First-principles data

| formula | case | theory | remark | result |
|---|---|---|---|---|
| aqueous cleavage of the Si-O bond of Si(OH)-O at a corner of the prism Si6O9, on the edge between its two triangles, whose other corners bear H (a cluster model of SiO2) by HF2⁻ | 3 further explicit waters, etchant at 1 mol/L, associative path | ωB97M-V/C-PCM//B3LYP-D4 | this method missed its lab check | G<sub>rel</sub> of the reactant complex (RC) at 25 °C, with the infinitely separated reactants set to zero 18.9 kJ/mol; free energy of the Si–F bond-forming transition state TS1 relative to the isolated reactants at 25 °C 45.5 kJ/mol; Gibbs free energy of the first intermediate (adduct) relative to the separated reactants at 25 °C 17.3 kJ/mol; free energy of the second transition state (Si–F bond formation and hydrogen transfer) with respect to the isolated reactants at 25 °C 60.5 kJ/mol; Gibbs free energy of the second intermediate (adduct) relative to the separated reactants at 25 °C 57.4 kJ/mol; relative free energy of the product complex (PC) at 25 °C, with the sum of the isolated reactants set to zero 12.5 kJ/mol |
| joint attack of aqueous HF and H<sub>3</sub>O⁺ on cluster-modeled low-k organosilicate (Si(OSiH<sub>3</sub>)<sub>2</sub>(CH<sub>3</sub>)-OSiH<sub>3</sub>) with Si-O bond rupture | 3 further explicit waters, etchant at 1 mol/L, its parts already together, direct path with no adduct | PBE0-D3(BJ)/SMD//B3LYP-D4 | this method missed its lab check | G<sub>rel</sub> of the reactant complex (RC) at 25 °C, with the infinitely separated reactants set to zero 27.7 kJ/mol; free-energy barrier from the separated reactants at 25 °C for forming Si–F and breaking Si–O with 3 H transfers 90.1 kJ/mol; relative free energy of the product complex (PC) at 25 °C, with the sum of the isolated reactants set to zero 24.2 kJ/mol |
| aqueous cleavage of the Si-H bond of Si(OSiH3)3-H (a cluster model of silicon's native oxide) by water (helped by HF) | 3 further explicit waters, etchant at 1 mol/L, associative path | ωB97M-V/SMD//B3LYP-D4 | this method missed its lab check | G<sub>rel</sub> of the reactant complex (RC) at 25 °C, with the infinitely separated reactants set to zero 37.0 kJ/mol; G<sub>rel</sub> of the 1st TS (Si–O formation with 2-fold H transfer, 25 °C, separated reactants as reference) 99.4 kJ/mol; relative Gibbs energy of the intermediate adduct (25 °C, separated reactants taken as zero) 93.2 kJ/mol; Gibbs free energy of TS2 (Si–H cleavage and 2 H transfers) relative to the separated reactants at 25 °C 114.8 kJ/mol; relative free energy of the product complex (PC) at 25 °C, with the sum of the isolated reactants set to zero -53.7 kJ/mol |
| the aqueous cleavage of the Si-O bond of Si(CH3)(OH)2-OSiH3 (a cluster model of a low-k organosilicate) by water (helped by ethylenediamine) | 3 further explicit waters, etchant at 1 mol/L, associative path | PBE0-D3(BJ)/SMD//B3LYP-D4 | this method missed its lab check | G<sub>rel</sub> of the reactant complex (RC) at 25 °C, with the infinitely separated reactants set to zero -5.2 kJ/mol; G<sub>rel</sub> of the 1st TS (Si–O formation with 2-fold H transfer, 25 °C, separated reactants as reference) 52.4 kJ/mol; relative Gibbs energy of the intermediate adduct (25 °C, separated reactants taken as zero) 45.4 kJ/mol; ΔG(isolated reactants → transition state 2) for cleavage of the Si–O bond at 25 °C 60.6 kJ/mol; relative free energy of the product complex (PC) at 25 °C, with the sum of the isolated reactants set to zero 1.0 kJ/mol |
| aqueous oxidation of the Si-Si bond of SiH-Si at a corner of a ten-atom cage cut from silicon and capped with H, as on a (111) face (a cluster model of silicon) by HO2⁻ | 3 further explicit waters, etchant at 1 mol/L, multistep oxidation | ωB97M-V/C-PCM//B3LYP-D4 | this method missed its lab check | G<sub>rel</sub> of the reactant complex (RC) at 25 °C, with the infinitely separated reactants set to zero 25.4 kJ/mol; free energy of the Si–O bond-forming transition state TS1 relative to the isolated reactants at 25 °C 32.8 kJ/mol; free energy of the intermediate before bond cleavage with respect to the isolated reactants at 25 °C 6.5 kJ/mol; relative free energy ΔG of transition state 2 (Si–O formation with rupture of Si–Si and O–O) at 25 °C with the separated reactants taken as zero 40.8 kJ/mol; relative free energy of the product complex (PC) at 25 °C, with the sum of the isolated reactants set to zero -463.8 kJ/mol |
| aqueous cleavage of the Si-B bond of Si(OH)3-BH3⁻ (a cluster model of boron-doped silicon) by water | 3 further explicit waters, in pure water, direct path with no adduct | LC-ωPBE-D3(BJ)/SMD//B3LYP-D4 | this method missed its lab check | G<sub>rel</sub> of the reactant complex (RC) at 25 °C, with the infinitely separated reactants set to zero 16.6 kJ/mol; Gibbs energy of the first transition state relative to the separated reactants (2 H transfers, 25 °C) 138.3 kJ/mol; Gibbs energy at 25 °C of intermediate 1 (bond not yet cleaved) with respect to the infinitely separated reactants 68.8 kJ/mol; TS2 free energy vs. free reactants (2 H transfers, 25 °C) 68.6 kJ/mol; Gibbs energy of the second intermediate relative to the separated reactants (with the bond whole, 25 °C) 38.9 kJ/mol; Gibbs energy of the third transition state relative to the separated reactants (Si-O forms, Si-B breaks and 3 H transfers, 25 °C) 72.5 kJ/mol |
| Si(GeH<sub>3</sub>)<sub>2</sub>(SiH<sub>3</sub>)-H + OH⁻ (aqueous Si-H cleavage, SiGe cluster model) | 3 further explicit waters, etchant at 1 mol/L, associative path | PBE0-D3(BJ)/SMD//B3LYP-D4 | this method missed its lab check | G<sub>rel</sub> of the reactant complex (RC) at 25 °C, with the infinitely separated reactants set to zero 33.4 kJ/mol; free energy of the Si–O bond-forming transition state TS1 relative to the isolated reactants at 25 °C 56.9 kJ/mol; Gibbs free energy of the first intermediate (adduct) relative to the separated reactants at 25 °C 31.8 kJ/mol; ΔG(isolated reactants → transition state 2) for cleavage of the Si–H bond at 25 °C 77.3 kJ/mol; relative Gibbs energy ΔG of INT2 (bond cleaved, incoming group bound to the central atom, 25 °C, separated reactants as zero) 56.2 kJ/mol; relative free energy of the product complex (PC) at 25 °C, with the sum of the isolated reactants set to zero -47.8 kJ/mol |
| Si–O bond cleavage in Si(OH)<sub>3</sub>-OSiH<sub>3</sub> (SiO<sub>2</sub> cluster model) by HF with H<sub>3</sub>PO<sub>4</sub> in aqueous solution | 3 further explicit waters, etchant at 1 mol/L, its parts already together, associative path | ωB97M-V/SMD//B3LYP-D4 | this method missed its lab check | G<sub>rel</sub> of the reactant complex (RC) at 25 °C, with the infinitely separated reactants set to zero 18.7 kJ/mol; free energy of the Si–F bond-forming transition state TS1 relative to the isolated reactants at 25 °C 52.0 kJ/mol; Gibbs free energy of the first intermediate (adduct) relative to the separated reactants at 25 °C 33.7 kJ/mol; Gibbs free energy of the second intermediate (adduct) relative to the separated reactants at 25 °C 43.2 kJ/mol; relative free energy of the product complex (PC) at 25 °C, with the sum of the isolated reactants set to zero 25.0 kJ/mol |
| the aqueous cleavage of the Si-C bond of Si(OSiH3)2(OH)-CH3 (a cluster model of a low-k organosilicate) by water | 3 further explicit waters, in pure water, associative path | r2SCAN-D4/SMD//B3LYP-D4 | this method missed its lab check | G<sub>rel</sub> of the reactant complex (RC) at 25 °C, with the infinitely separated reactants set to zero 11.7 kJ/mol; G<sub>rel</sub> of the 1st TS (Si–O formation with 2-fold H transfer, 25 °C, separated reactants as reference) 95.7 kJ/mol; relative Gibbs energy of the intermediate adduct (25 °C, separated reactants taken as zero) 96.5 kJ/mol; G<sub>rel</sub>(TS2) at 25 °C (Si–C bond rupture and H transfer, separated reactants = 0) 183.9 kJ/mol; relative free energy of the product complex (PC) at 25 °C, with the sum of the isolated reactants set to zero -76.0 kJ/mol |
| Ge–O bond cleavage in Ge(OH)<sub>3</sub>-OGe(OH)<sub>3</sub> (a cluster model of GeO<sub>2</sub>) by HBr in aqueous solution | 3 further explicit waters, etchant at 1 mol/L, its parts already together, associative path | ωB97M-V/SMD//B3LYP-D4 | this method missed its lab check | G<sub>rel</sub> of the reactant complex (RC) at 25 °C, with the infinitely separated reactants set to zero 1.8 kJ/mol; free energy of the Ge–Br bond-forming transition state TS1 relative to the isolated reactants at 25 °C 30.9 kJ/mol; Gibbs free energy of the first intermediate (adduct) relative to the separated reactants at 25 °C 23.1 kJ/mol; Gibbs free energy of the second intermediate (adduct) relative to the separated reactants at 25 °C 19.6 kJ/mol; ΔG‡ for Ge-O bond cleavage via TS3 measured from the separated reactants at 25 °C 35.6 kJ/mol; relative free energy of the product complex (PC) at 25 °C, with the sum of the isolated reactants set to zero 19.4 kJ/mol |
| the aqueous cleavage of the Si-Br bond of SiH(SiH3)2-Br (a cluster model of silicon after a halogen's etch) by water | 3 further explicit waters, in pure water, associative path | LC-ωPBE-D3(BJ)/SMD//B3LYP-D4 | this method missed its lab check | G<sub>rel</sub> of the reactant complex (RC) at 25 °C, with the infinitely separated reactants set to zero 19.7 kJ/mol; relative Gibbs energy of the intermediate adduct (25 °C, separated reactants taken as zero) 12.6 kJ/mol; free-energy change from the separated reactants to the second transition state (Si–Br bond scission accompanied by hydrogen transfer) at 25 °C 9.1 kJ/mol; relative free energy of the product complex (PC) at 25 °C, with the sum of the isolated reactants set to zero -4.1 kJ/mol |
| Ge–H bond scission by NH<sub>2</sub>O⁻(aq) in the GeH(GeH<sub>3</sub>)<sub>2</sub>-H cluster model of germanium | 3 further explicit waters, etchant at 1 mol/L, direct path with no adduct | ωB97M-V/C-PCM//B3LYP-D4 | this method missed its lab check | G<sub>rel</sub> of the reactant complex (RC) at 25 °C, with the infinitely separated reactants set to zero 38.6 kJ/mol; free energy barrier measured from the isolated reactants at 25 °C for forming Ge–O and breaking Ge–H with 2 H transfers 119.1 kJ/mol; relative free energy of the product complex (PC) at 25 °C, with the sum of the isolated reactants set to zero 22.4 kJ/mol |
| Si–C bond cleavage in the SiC or SiCO cluster model Si(OH)<sub>3</sub>-CH<sub>2</sub>SiH<sub>3</sub> by HF<sub>2</sub>⁻ in aqueous solution | no further explicit waters, etchant at 1 mol/L, associative path | LC-ωPBE-D3(BJ)/SMD//B3LYP-D4 | this method missed its lab check; with so few waters the separated reactants lie too high, so the etchant seems too reactive | G<sub>rel</sub> of the reactant complex (RC) at 25 °C, with the infinitely separated reactants set to zero 2.5 kJ/mol; free energy of the Si–F bond-forming transition state TS1 relative to the isolated reactants at 25 °C 48.3 kJ/mol; relative Gibbs energy of the intermediate adduct (25 °C, separated reactants taken as zero) 30.1 kJ/mol; G<sub>rel</sub>(TS2) at 25 °C (Si–C bond rupture and H transfer, separated reactants = 0) 135.1 kJ/mol; relative free energy of the product complex (PC) at 25 °C, with the sum of the isolated reactants set to zero -90.3 kJ/mol |
| the aqueous cleavage of the Ge-S bond of GeH2(OH)-SGeH3 (a cluster model of GeS2) by HCl | 3 further explicit waters, etchant at 1 mol/L, its parts already together, direct path with no adduct | ωB97M-V/SMD//B3LYP-D4 | this method missed its lab check | G<sub>rel</sub> of the reactant complex (RC) at 25 °C, with the infinitely separated reactants set to zero 14.7 kJ/mol; G(TS) − G(separated reactants) at 25 °C for forming Ge-Cl, breaking Ge-S and transferring H 61.3 kJ/mol; relative free energy of the product complex (PC) at 25 °C, with the sum of the isolated reactants set to zero 20.7 kJ/mol |
| aqueous cleavage of the Ti-N bond of Ti(NH2)3-NHTi(NH2)3 (a cluster model of a nitrogen-rich nitride of Ti) by HCl | 3 further explicit waters, etchant at 1 mol/L, its parts already together, direct path with no adduct | LC-ωPBE-D3(BJ)/SMD//B3LYP-D4 | this method missed its lab check; includes the metal's uptake of water; the metal may hold too few waters; forms with a further bridge, which can be much lower, were left out | G<sub>rel</sub> of the reactant complex (RC) at 25 °C, with the infinitely separated reactants set to zero -317.3 kJ/mol; Gibbs energy of activation Δ‡G at 25 °C referenced to the separated reactants (Ti–Cl bond making, Ti–N bond breaking) -261.1 kJ/mol; relative free energy of the product complex (PC) at 25 °C, with the sum of the isolated reactants set to zero -306.8 kJ/mol |
| aqueous cleavage of the Si-O bond of Si(OSi(OH)3)2F-OSi(OH)3 (a cluster model of SiO2) by HF with H3O⁺ | 3 further explicit waters, etchant at 1 mol/L, its parts already together, associative path | r2SCAN-D4/SMD//B3LYP-D4 | this method missed its lab check | G<sub>rel</sub> of the reactant complex (RC) at 25 °C, with the infinitely separated reactants set to zero 15.9 kJ/mol; ΔG‡(TS1) vs. separated reactants (Si–F formation + H transfer, 25 °C) 63.3 kJ/mol; relative Gibbs energy of the intermediate adduct (25 °C, separated reactants taken as zero) 52.2 kJ/mol; relative free energy of the product complex (PC) at 25 °C, with the sum of the isolated reactants set to zero 18.0 kJ/mol |
| aqueous cleavage of the Zn-O bond of Zn(OH)(H2O)2-OIn(OH)2(H2O) (a cluster model of an oxide of In, Ga, Zn or Sn, such as IGZO or ITO) by F⁻ | 3 further explicit waters, etchant at 1 mol/L, a path on which the metal first binds the new group | PBE0-D3(BJ)/SMD//B3LYP-D4 | this method missed its lab check; includes the metal's uptake of water; the metal may hold too few waters; forms with a further bridge, which can be much lower, were left out | G<sub>rel</sub> of the reactant complex (RC) at 25 °C, with the infinitely separated reactants set to zero 6.3 kJ/mol; free energy of the Zn–F bond-forming transition state TS1 relative to the isolated reactants at 25 °C 27.3 kJ/mol; relative Gibbs energy ΔG of the intermediate (bond uncleaved, incoming non-water group bound to the metal, 25 °C, separated reactants as zero) -3.8 kJ/mol; ΔG(isolated reactants → transition state 2) for cleavage of the Zn–O bond at 25 °C 30.6 kJ/mol; relative free energy of the product complex (PC) at 25 °C, with the sum of the isolated reactants set to zero 12.7 kJ/mol |
| the aqueous cleavage of the Ge-Ge bond of GeH(GeH3)(SiH3)-GeH3 (a cluster model of SiGe) by OH⁻ | 3 further explicit waters, etchant at 1 mol/L, direct path with no adduct | LC-ωPBE-D3(BJ)/SMD//B3LYP-D4 | this method missed its lab check | G<sub>rel</sub> of the reactant complex (RC) at 25 °C, with the infinitely separated reactants set to zero 27.1 kJ/mol; free-energy barrier from the infinitely separated reactants to the first TS at 25 °C (Ge–O bond formation, Ge–Ge bond rupture and H transfer) 107.5 kJ/mol; relative free energy of the post-cleavage intermediate carrying a new group on its center (25 °C, sum of isolated reactants set to zero) 107.2 kJ/mol; free energy of the hydrogen-transfer transition state TS2 with respect to the isolated reactants at 25 °C 125.1 kJ/mol; relative free energy of the product complex (PC) at 25 °C, with the sum of the isolated reactants set to zero 46.8 kJ/mol |
| OH⁻-induced splitting of GaF<sub>2</sub>(H<sub>2</sub>O)-OGa(OH)<sub>2</sub>(H<sub>2</sub>O) (Ga<sub>2</sub>O<sub>3</sub> model cluster) at its Ga–O bond under aqueous conditions | 3 further explicit waters, etchant at 1 mol/L, hydrolysis | LC-ωPBE-D3(BJ)/SMD//B3LYP-D4 | this method missed its lab check; includes the metal's uptake of water; the metal may hold too few waters; forms with a further bridge, which can be much lower, were left out | G<sub>rel</sub> of the reactant complex (RC) at 25 °C, with the infinitely separated reactants set to zero -62.2 kJ/mol; transition-state Gibbs energy with respect to the separated reactants (Ga–O scission, 25 °C) -33.3 kJ/mol; relative free energy of the product complex (PC) at 25 °C, with the sum of the isolated reactants set to zero -45.8 kJ/mol |
| aqueous-phase Si–N bond breaking by H<sub>3</sub>PO<sub>4</sub> in silicon nitride modeled by the Si(NH<sub>2</sub>)<sub>2</sub>(OH)-NHSiH<sub>3</sub> cluster | 3 further explicit waters, etchant at 1 mol/L, associative path | DLPNO-CCSD(T)/CBS//B3LYP-D4 plus ωB97M-V/SMD solvation | this method missed its lab check | G<sub>rel</sub> of the reactant complex (RC) at 25 °C, with the infinitely separated reactants set to zero -7.3 kJ/mol; G<sub>rel</sub> of the 1st TS (Si–O formation with 3-fold H transfer, 25 °C, separated reactants as reference) 18.1 kJ/mol; Gibbs free energy of the first intermediate (adduct) relative to the separated reactants at 25 °C -34.3 kJ/mol; free energy of the hydrogen-transfer transition state TS2 with respect to the isolated reactants at 25 °C 7.1 kJ/mol; Gibbs free energy of the second intermediate (adduct) relative to the separated reactants at 25 °C -38.9 kJ/mol; ΔG‡ for Si-N bond cleavage via TS3 measured from the separated reactants at 25 °C -16.7 kJ/mol |
| aqueous-phase reaction of OH⁻ with the hydrogen-terminated Si10 cage that cleaves the Si(OH)-Si bond at a corner representing the (111) surface | 3 further explicit waters, etchant at 1 mol/L, direct path with no adduct | ωB97M-V/SMD//B3LYP-D4 | this method missed its lab check | G<sub>rel</sub> of the reactant complex (RC) at 25 °C, with the infinitely separated reactants set to zero -18.5 kJ/mol; free-energy barrier from the infinitely separated reactants to the first TS at 25 °C (Si–O bond formation, Si–Si bond rupture and H transfer) 62.0 kJ/mol; relative free energy of the post-cleavage intermediate carrying a new group on its center (25 °C, sum of isolated reactants set to zero) 1.0 kJ/mol; free energy of the hydrogen-transfer transition state TS2 with respect to the isolated reactants at 25 °C 11.8 kJ/mol; relative free energy of the product complex (PC) at 25 °C, with the sum of the isolated reactants set to zero -82.8 kJ/mol |
| aqueous-phase Si–N bond breaking by HF in silicon nitride modeled by the Si(NH<sub>2</sub>)<sub>2</sub>(OH)-N(SiH<sub>3</sub>)<sub>2</sub> cluster | 3 further explicit waters, etchant at 1 mol/L, associative path | LC-ωPBE-D3(BJ)/SMD//B3LYP-D4 | this method missed its lab check | G<sub>rel</sub> of the reactant complex (RC) at 25 °C, with the infinitely separated reactants set to zero -7.0 kJ/mol; free energy of the Si–F bond-forming transition state TS1 relative to the isolated reactants at 25 °C 11.9 kJ/mol; Gibbs free energy of the first intermediate (adduct) relative to the separated reactants at 25 °C -30.9 kJ/mol; free energy of the hydrogen-transfer transition state TS2 with respect to the isolated reactants at 25 °C 4.4 kJ/mol; Gibbs free energy of the second intermediate (adduct) relative to the separated reactants at 25 °C 3.3 kJ/mol; Gibbs energy at 25 °C of the third activated complex (formation of the Si–O bond and transfer of hydrogen) taking the separated reactants as zero 18.2 kJ/mol |
| hydrolysis of the Si-Si bond in Si(OH)<sub>3</sub>-SiH<sub>3</sub> (a cluster model of silicon) in aqueous solution | no further explicit waters, etchant at 1 mol/L, direct path with no adduct | ωB97M-V/SMD//B3LYP-D4 | this method missed its lab check | G<sub>rel</sub> of the reactant complex (RC) at 25 °C, with the infinitely separated reactants set to zero 7.5 kJ/mol; Gibbs energy of the transition state relative to the separated reactants (Si-O forms, Si-Si breaks and H transfer, 25 °C) 146.6 kJ/mol; relative free energy of the product complex (PC) at 25 °C, with the sum of the isolated reactants set to zero -102.1 kJ/mol |
| the aqueous oxidation of the Ge-Ge bond of Ge(GeH3)(OH)2-GeH3 (a cluster model of germanium) by peracetic acid with HF | 3 further explicit waters, etchant at 1 mol/L, its parts already together, multistep oxidation | LC-ωPBE-D3(BJ)/SMD//B3LYP-D4 | this method missed its lab check | G<sub>rel</sub> of the reactant complex (RC) at 25 °C, with the infinitely separated reactants set to zero 7.2 kJ/mol; relative Gibbs energy of the intermediate adduct (25 °C, separated reactants taken as zero) 25.5 kJ/mol; Gibbs energy of the second transition state relative to the separated reactants (2 Ge-O bonds form, Ge-Ge breaks and O-O breaks, 25 °C) 117.5 kJ/mol; relative free energy of the product complex (PC) at 25 °C, with the sum of the isolated reactants set to zero -373.5 kJ/mol |
| wet chemical oxidation of the Ge-Si bond in SiGe (cluster model Ge(SiH<sub>3</sub>)<sub>3</sub>-SiH<sub>3</sub>) by HO<sub>2</sub>⁻ in water | 3 further explicit waters, etchant at 1 mol/L, multistep oxidation | ωB97M-V/C-PCM//B3LYP-D4 | this method missed its lab check | G<sub>rel</sub> of the reactant complex (RC) at 25 °C, with the infinitely separated reactants set to zero 24.9 kJ/mol; Gibbs energy at 25 °C of intermediate 1 (bond not yet cleaved) with respect to the infinitely separated reactants -10.6 kJ/mol; ΔG(INT2) vs. separated reactants (bond broken, site left vacant, 25 °C) -13.3 kJ/mol; Gibbs energy of the third transition state relative to the separated reactants (Ge-O forms and O-O breaks, 25 °C) 24.6 kJ/mol; relative free energy of the product complex (PC) at 25 °C, with the sum of the isolated reactants set to zero -397.1 kJ/mol |
| rupture of the Si–N linkage upon OH⁻ attack on Si(NHSiH<sub>3</sub>)<sub>2</sub>(OH)–NHSiH<sub>3</sub> (a molecular model of silicon nitride) in aqueous media | 3 further explicit waters, etchant at 1 mol/L, associative path | r2SCAN-D4/SMD//B3LYP-D4 | this method missed its lab check | G<sub>rel</sub> of the reactant complex (RC) at 25 °C, with the infinitely separated reactants set to zero -13.0 kJ/mol; free energy of the Si–O bond-forming transition state TS1 relative to the isolated reactants at 25 °C 42.9 kJ/mol; Gibbs free energy of the first intermediate (adduct) relative to the separated reactants at 25 °C 19.6 kJ/mol; free energy of the hydrogen-transfer transition state TS2 with respect to the isolated reactants at 25 °C 39.6 kJ/mol; Gibbs free energy of the second intermediate (adduct) relative to the separated reactants at 25 °C 42.5 kJ/mol; relative free energy of the product complex (PC) at 25 °C, with the sum of the isolated reactants set to zero -43.2 kJ/mol |
| aqueous oxidation of the Si-As bond of Si(OH)3-AsH2 (a cluster model of arsenic-doped silicon) by peracetic acid | 3 further explicit waters, etchant at 1 mol/L, multistep oxidation | LC-ωPBE-D3(BJ)/SMD//B3LYP-D4 | this method missed its lab check | G<sub>rel</sub> of the reactant complex (RC) at 25 °C, with the infinitely separated reactants set to zero 20.1 kJ/mol; Gibbs energy of the first transition state relative to the separated reactants (As-O forms and O-O breaks, 25 °C) 104.2 kJ/mol; Gibbs energy of the first intermediate relative to the separated reactants (with the bond whole after the oxidant has split, 25 °C) -264.2 kJ/mol; Gibbs energy at 25 °C of the second transition state, where the silicon–oxygen bond forms, referenced to infinitely separated reactants -246.3 kJ/mol; Gibbs energy of the second intermediate relative to the separated reactants (adduct after the oxidant has split, 25 °C) -254.4 kJ/mol; ΔG‡ for Si-As bond cleavage via TS3 measured from the separated reactants at 25 °C -249.5 kJ/mol |
| the aqueous cleavage of the Ga-P bond of Ga(OH)2(H2O)-PH2 (a cluster model of GaP) by OH⁻ | 2 further explicit waters, etchant at 1 mol/L, hydrolysis | ωB97M-V/SMD//B3LYP-D4 | this method missed its lab check; includes the metal's uptake of water; the metal may hold too few waters | G<sub>rel</sub> of the reactant complex (RC) at 25 °C, with the infinitely separated reactants set to zero -62.8 kJ/mol; free energy ΔG at 25 °C of the first activated complex, in which Ga-O forms as Ga-P breaks, taking the separated reactants as zero 31.4 kJ/mol; Gibbs energy of the intermediate relative to the separated reactants (with the bond broken and no new group other than water on the metal, 25 °C) 10.8 kJ/mol; free energy of the hydrogen-transfer transition state TS2 with respect to the isolated reactants at 25 °C 10.8 kJ/mol; relative free energy of the product complex (PC) at 25 °C, with the sum of the isolated reactants set to zero -68.0 kJ/mol |
| aqueous-phase Ge–H scission of Ge(OH)<sub>3</sub>-H by the HF<sub>2</sub>⁻ ion | 3 further explicit waters, etchant at 1 mol/L, associative path | PBE0-D3(BJ)/SMD//B3LYP-D4 | this method missed its lab check | G<sub>rel</sub> of the reactant complex (RC) at 25 °C, with the infinitely separated reactants set to zero 8.6 kJ/mol; free energy of the Ge–F bond-forming transition state TS1 relative to the isolated reactants at 25 °C 38.0 kJ/mol; relative Gibbs energy of the intermediate adduct (25 °C, separated reactants taken as zero) 29.8 kJ/mol; ΔG(TS2, Ge–H cleavage + H transfer) vs. separated reactants at 25 °C 109.2 kJ/mol; relative free energy of the product complex (PC) at 25 °C, with the sum of the isolated reactants set to zero -16.0 kJ/mol |
| aqueous cleavage of the Si-N bond of Si(OSi(OH)3)(OH)2-NHSiH3 (a cluster model of nitride with silica on it) by H3PO4 | 3 further explicit waters, etchant at 1 mol/L, associative path | ωB97M-V/C-PCM//B3LYP-D4 | this method missed its lab check | G<sub>rel</sub> of the reactant complex (RC) at 25 °C, with the infinitely separated reactants set to zero 13.6 kJ/mol; free energy of the Si–O bond-forming transition state TS1 relative to the isolated reactants at 25 °C 27.8 kJ/mol; relative Gibbs energy of the intermediate adduct (25 °C, separated reactants taken as zero) -6.6 kJ/mol; ΔG(isolated reactants → transition state 2) for cleavage of the Si–N bond at 25 °C 1.4 kJ/mol; relative free energy of the product complex (PC) at 25 °C, with the sum of the isolated reactants set to zero -43.8 kJ/mol |
| aqueous cleavage of the Sn-O bond of Sn(OH)3-OSn(OH)2CH3 (a cluster model of a tin-oxo resist) by OH⁻ | 3 further explicit waters, etchant at 1 mol/L, hydrolysis | PBE0-D3(BJ)/SMD//B3LYP-D4 | this method missed its lab check; includes the metal's uptake of water; the metal may hold too few waters; forms with a further bridge, which can be much lower, were left out | G<sub>rel</sub> of the reactant complex (RC) at 25 °C, with the infinitely separated reactants set to zero -66.2 kJ/mol; transition-state Gibbs energy with respect to the separated reactants (Sn–O scission, 25 °C) -43.8 kJ/mol; relative free energy of the product complex (PC) at 25 °C, with the sum of the isolated reactants set to zero -57.4 kJ/mol |
| reaction of H<sub>3</sub>O⁺(aq) with the GaN model cluster GaCl<sub>2</sub>(H<sub>2</sub>O)-NH<sub>2</sub> that hydrolyzes the Ga–N bond | 3 further explicit waters, etchant at 1 mol/L, hydrolysis | ωB97M-V/C-PCM//B3LYP-D4 | this method missed its lab check; includes the metal's uptake of water; the metal may hold too few waters | G<sub>rel</sub> of the reactant complex (RC) at 25 °C, with the infinitely separated reactants set to zero 12.4 kJ/mol; Gibbs energy of the transition state relative to the separated reactants (Ga-N breaks and H transfer, 25 °C) 54.7 kJ/mol; relative free energy of the product complex (PC) at 25 °C, with the sum of the isolated reactants set to zero -0.7 kJ/mol |